Simulation summary

With DFT-LDA, we obtain for orthorhombic Ti3CoPd2Ge3 (space group Amm2) (+1% equibiaxial strain in (001), other strain components zero) a theoretical band gap of 0.0 eV.
With HSE, we obtain for rhombohedral Pt3Au2Ga2 (space group R-3m) a theoretical band gap of 0.0 eV.
With r²SCANh, we obtain for pyrite-type GeN2 (space group Pa-3) a theoretical band gap of 3.8 eV.
With HSEsol, we obtain for 1T-VTe2 (space group P-3m1) (+1% uniaxial strain along [0001]) a theoretical band gap of 0.0 eV.
Calculations on tetragonal La2Cu3AlSn4 (space group P-4m2) with r²SCAN yield a theoretical band gap of 0.0 eV.
With HSE, we obtain for rhombohedral ZnIn4P4Se (space group R3m) (under biaxial strain of +0.8% in the (0001) plane) a theoretical band gap of 1.4 eV.
Calculations on tetragonal Nb5Ge3 (space group I4/mcm) with r²SCAN yield a theoretical band gap of 0.0 eV. In experiments on it, the band gap is 0 eV (a metal, no gap).
With r²SCAN+D3(BJ), we obtain for tetragonal InBi (space group P4/nmm) (under biaxial strain of -1.2% in the (100) plane) a theoretical band gap of 0.0 eV.
With GW (G0W0 from PBE), we obtain for CsRbNaYCl6 (space group F-43m) a theoretical band gap of 7.7 eV.
Calculations on trigonal Ti2MoSe2Te4 (space group P3m1) (in the Ta2MoSe2Te4 lattice) with PBEsol+DMFT yield a theoretical band gap of 0.0 eV.
Calculations on rhombohedral CS14 (space group R-3m) (at p = 2 GPa) with HSE06+D3 yield a theoretical band gap of 3.5 eV.
With evGW0@r²SCAN, we obtain for triclinic C12H24N2S2 (space group P-1) (at p = 4.5 GPa) a theoretical band gap of 4.3 eV.
With rev-vdW-DF2, we obtain for monoclinic SiH4 (space group C2/c) (at p = 4 GPa) a theoretical band gap of 4.5 eV.
Calculations on tetragonal CdCu8 (space group I4/mmm) with WC yield a theoretical band gap of 0.0 eV.
Calculations on orthorhombic Ag7Cu (space group Fmmm) with LDA (VWN) yield a theoretical band gap of 0.0 eV.
With rev-vdW-DF2, we obtain for CdN3 (space group P21/c) (at 12 GPa) a theoretical band gap of 0.2 eV.